{"compound": "tetragonal Co2MoNi", "space_group": "I-4m2", "system": "vanadium-on-Mo substitution, 1 out of 9", "method": "PET-OMat-S (machine-learned potential)", "substitution energy [eV]": -0.50}
{"compound": "tetragonal AgCo2Cu", "space_group": "I4/mmm", "system": "Pd-on-Cu substitution, 1 out of 9", "method": "SevenNet-l3i5 (machine-learned potential)", "substitution energy [eV]": -0.45}
{"compound": "kesterite Cu2ZnGeS4", "space_group": "I-4", "system": "Na substituting for Cu (site 1 of 2), 1 in 10", "method": "HSE06", "substitution energy [eV]": -0.80}
{"compound": "LiNbO3-type zinc metagermanate", "space_group": "R3c", "system": "Na-on-Zn substitution, 1 out of 8", "method": "r²SCAN", "substitution energy [eV]": 1.68}
{"compound": "orthorhombic Co2Hf3Zr", "space_group": "Pmc21", "system": "Au-on-Co substitution (next to 5 Hf and 2 Zr), 1 out of 8", "method": "GGA-PBEsol", "substitution energy [eV]": -0.01}
{"compound": "tetragonal Al2Ru", "space_group": "I4/mmm", "system": "Ag-on-Al substitution, 1 out of 18", "method": "LDA", "remark": "doubtful: it includes the strain energy of another functional's geometry", "substitution energy [eV]": 1.81}
{"compound": "rhombohedral H6Na4Ru", "space_group": "R-3c", "system": "Ir-on-Ru substitution, 1 out of 4", "method": "PET-OMat-S (machine-learned potential)", "substitution energy [eV]": -0.51}
{"compound": "orthorhombic SSeTeZn3", "space_group": "Imm2", "system": "Cl-on-Se substitution, 1 out of 5", "method": "LDA", "remark": "doubtful: it includes the strain energy of another functional's geometry", "substitution energy [eV]": 1.09}
{"compound": "delta-tungsten mononitride", "space_group": "P-6m2", "system": "B-on-N substitution, 1 out of 18", "method": "r²SCAN+rVV10", "substitution energy [eV]": -1.35}
{"compound": "trigonal CSi9Sn2", "space_group": "P3m1", "system": "Ga-on-Si substitution (site 6 of 9), 1 out of 27", "method": "GGA-PBEsol", "substitution energy [eV]": 0.11}
{"compound": "tetragonal Rh5SiZr", "space_group": "P4/mmm", "system": "Fe-on-Rh substitution (11-fold site), 1 out of 20", "method": "PET-OMat-S (machine-learned potential)", "substitution energy [eV]": 0.72}
{"compound": "AgCrTiS4", "space_group": "I212121", "system": "As substituting for S (next to 1 Ag, 2 Cr and 1 Ti), 1 in 16", "method": "GGA-PBEsol", "substitution energy [eV]": 1.80}
{"compound": "monoclinic AsS2Sb2", "space_group": "C2/m", "system": "W-on-As substitution, 1 out of 6", "method": "HSE06+D3(BJ)", "remark": "doubtful: it includes the strain energy of another functional's geometry", "substitution energy [eV]": 3.64}
{"compound": "rhombohedral Ca4IrO6", "space_group": "R-3c", "system": "Rh-on-Ir substitution, 1 out of 4", "method": "PET-OMat-S (machine-learned potential)", "substitution energy [eV]": -0.40}
{"compound": "BaIr2BP", "space_group": "I4mm", "system": "Al substituting for B, 1 in 5", "method": "GGA-PBEsol", "substitution energy [eV]": -0.29}
{"compound": "K2NiF4-type strontium orthotitanate", "system": "Se-on-O substitution (next to 2 Ti), 1 out of 20", "method": "MACE-MPA-0+D3(BJ) (machine-learned potential)", "substitution energy [eV]": 5.84}
{"compound": "Y2MnPt3Al4", "space_group": "C222", "system": "Cd substituting for Al (site 2 of 3), 1 in 12", "method": "HSE06", "remark": "doubtful: it includes the strain energy of another functional's geometry", "substitution energy [eV]": 1.61}
{"compound": "tetragonal magnesium germanium arsenide", "space_group": "I-42d", "system": "Be-on-Mg substitution, 1 out of 10", "method": "HSE06", "remark": "doubtful: it includes the strain energy of another functional's geometry", "substitution energy [eV]": 0.89}
{"compound": "monoclinic B4Ba2Pd5", "space_group": "C2/m", "system": "Al-on-B substitution (9-fold site), 1 out of 12", "method": "GGA-PBEsol", "substitution energy [eV]": 0.89}
{"compound": "A15 Nb3Pt", "space_group": "Pm-3n", "system": "Pb-on-Nb substitution, 1 out of 24", "method": "HSE06", "substitution energy [eV]": 1.07}
{"compound": "Mg4La2IrRh", "space_group": "Amm2", "system": "Ca substituting for Mg (next to 2 Ir, 5 La, 4 Mg and 1 Rh), 1 in 12", "method": "GGA-PBEsol", "substitution energy [eV]": 0.47}
{"compound": "tetragonal Ba2Ge2OY2", "space_group": "I4/mmm", "system": "N-on-O substitution, 1 out of 5", "method": "SevenNet-l3i5+D3(BJ) (machine-learned potential)", "substitution energy [eV]": 2.80}
{"compound": "tetragonal Ga3In", "space_group": "P4mm", "system": "Ge-on-In substitution, 1 out of 8", "method": "GGA-PBEsol", "remark": "doubtful", "substitution energy [eV]": 0.27}
{"compound": "Mg3PtAl3Ge2", "space_group": "P-62m", "system": "Sb substituting for Ge, 1 in 6", "method": "PET-OMat-S (machine-learned potential)", "substitution energy [eV]": 0.21}
{"compound": "scrutinyite-type tin dioxide", "system": "B-on-Sn substitution, 1 out of 8", "method": "r²SCAN", "substitution energy [eV]": 2.74}
{"compound": "A15 niobium-tin", "space_group": "Pm-3n", "system": "Ge-on-Sn substitution, 1 out of 8", "method": "PET-OMat-S (machine-learned potential)", "substitution energy [eV]": -0.38}
{"compound": "hexagonal CHfSZr", "space_group": "P-6m2", "system": "N-on-C substitution, 1 out of 8", "method": "vdW-DF-cx", "remark": "doubtful: it includes the strain energy of another functional's geometry", "substitution energy [eV]": -1.65}
{"compound": "Ta2WMoN4", "space_group": "P2/m", "system": "Hf substituting for Ta (site 2 of 2), 1 in 8", "method": "HSE06", "substitution energy [eV]": -0.77}
{"compound": "tetragonal Cl2FFeK", "space_group": "P4/mmm", "system": "Br-on-F substitution, 1 out of 6", "method": "HSE06", "remark": "doubtful: it includes the strain energy of another functional's geometry", "substitution energy [eV]": 3.11}
{"compound": "Ni2AuSn4", "space_group": "R-3m", "system": "Cd substituting for Au, 1 in 4", "method": "LDA", "remark": "doubtful: it includes the strain energy of another functional's geometry", "substitution energy [eV]": 0.67}
{"compound": "hexagonal IrMg4RhSn2", "space_group": "P-6m2", "system": "Co-on-Rh substitution, 1 out of 4", "method": "GGA-PBEsol", "substitution energy [eV]": 1.30}
{"compound": "β-mercury sulfide", "system": "Au-on-Hg substitution, 1 out of 27", "method": "GGA-PBEsol", "substitution energy [eV]": 1.12}